GGA-PBEsol run on PdZn5 (space group Amm2), (110) surface, 4.6 Å film finished: surface formation energy = 1.01 J/m²
r2SCAN+rVV10 run on Pb3SSeTe (space group P3m1, #156), Bi on the Se site (site 2 of 2), 1 in 6 (remark: doubtful) finished: substitutional energy = 2.22 eV